SmV2O6(IO3) (#57)
functional: r2SCAN meta-GGA
Sm 5d electron count per atom (filled states): 1.1
VBM-referenced center of mass of the occupied Sm 5d partial DOS: -3.01 eV
V 3d electron count per atom (filled states): 2.9
VBM-referenced center of mass of the occupied V 3d partial DOS: -3.23 eV
I 5p electron count per atom (filled states): 2.2
VBM-referenced center of mass of the occupied I 5p partial DOS: -4.95 eV

TlSc2PuO8 (#65)
functional: r2SCAN meta-GGA
Pu 6d electron count per atom (filled states): 1.6
VBM-referenced center of mass of the occupied Pu 6d partial DOS: -3.71 eV
Pu 5f electron count per atom (filled states): 4.7
VBM-referenced center of mass of the occupied Pu 5f partial DOS: -2.03 eV
O 2p electron count per atom (filled states): 4.7
VBM-referenced center of mass of the occupied O 2p partial DOS: -2.24 eV

Li3CmBi2 (P-3m1)
functional: r2SCAN meta-GGA
Cm 6d orbital occupancy per atom: 2.0
Cm 5f orbital occupancy per atom: 7.1
Cm 5f band centre vs. E_F (occupied states): -4.45 eV
Bi 6s electron count per atom (filled states): 1.6
occupied Bi 6s band centre relative to E_F: -11.03 eV
Bi 6p electron count per atom (filled states): 4.3

BaNdFe2O5 (Pmma)
functional: r2SCAN+U
Ba 5p electron count per atom (filled states): 5.9
VBM-referenced center of mass of the occupied Ba 5p partial DOS: -12.50 eV
Nd 5d electron count per atom (filled states): 1.2
VBM-referenced center of mass of the occupied Nd 5d partial DOS: -4.05 eV
Fe 3d electron count per atom (filled states): 6.0
VBM-referenced center of mass of the occupied Fe 3d partial DOS: -4.79 eV